## GaBa4I3 in P2/c
HSE results
calculated E_gap: 0.00 eV

## AgY5Te4 in I4/m
HSE results
calculated E_gap: 0.00 eV

## Cd5Au4Cs2 in Fmmm
r²SCAN results
calculated E_gap: 0.00 eV

## Cd3CaO4 in Imm2
DD-r2SCANH with spin-orbit coupling results
calculated E_gap: 2.25 eV

## Y2N in R-3m
rev-vdW-DF2 results
calculated E_gap: 0.00 eV

## ZrHgS2 in R-3m
r2SCAN+rVV10 results
calculated E_gap: 0.29 eV

## ZrLi2N2 in P-3m1
r²SCAN results
calculated E_gap: 2.12 eV

## CeV2O5 in Cmcm
HSE results
calculated E_gap: 1.25 eV